PBEsol run on ordered Sn₀.₁₂₅Si₀.₈₇₅ [P4̄3m, No. 215], neutral vacant Sn site, supercell of 64 atoms (remark: doubtful) finished: net magnetic moment of the simulation cell (spin only) = 0.497 μB, largest local magnetic moment (spin contribution) = 0.030 μB
PBE run on 2H-carborundum [P6₃mc, No. 186], N dopant on a C site, 1 of 18 replaced (remark: doubtful) finished: net magnetic moment of the simulation cell (spin only) = 0.119 μB, largest local magnetic moment (spin contribution) = 0.003 μB
LDA run on tetragonal strontium titanium trioxide [I4/mcm, No. 140], N dopant on an O site (6-fold site), 16.7% N substitution finished: net magnetic moment of the simulation cell (spin only) = 0.945 μB, largest local magnetic moment (spin contribution) = 0.493 μB
PBEsol run on wurtzite indium mononitride [P6₃mc, No. 186], C dopant on a N site, 25% C substitution (remark: doubtful) finished: net magnetic moment of the simulation cell (spin only) = 0.122 μB, largest local magnetic moment (spin contribution) = 0.047 μB
PBE run on GeHfO₄ [P6₃mc, No. 186], Bi dopant on a Ge site, 1 of 6 replaced finished: net magnetic moment of the simulation cell (spin only) = 1.001 μB, largest local magnetic moment (spin contribution) = 0.202 μB
mBJ run on SnSiO4 [Pc], N substituting for O (site 3 of 4), 6.25% N finished: net magnetic moment of the simulation cell (spin only) = 1 μB, largest local magnetic moment (spin contribution) = 0.608 μB
r2SCAN run on ordered Mg₀.₅Cd₀.₂₅Zn₀.₂₅O [P3m1, No. 156], Cl dopant on an O site (next to 1 Mg and 3 Zn), 25% Cl substitution (remark: doubtful) finished: net magnetic moment of the simulation cell (spin only) = 0.283 μB, largest local magnetic moment (spin contribution) = 0.062 μB
PBE+D2 run on GaN₃Sc₂ [P3̄m1, No. 164], Cd dopant on a Ga site, 1 of 4 replaced (remark: doubtful) finished: net magnetic moment of the simulation cell (spin only) = 0.292 μB, largest local magnetic moment (spin contribution) = 0.033 μB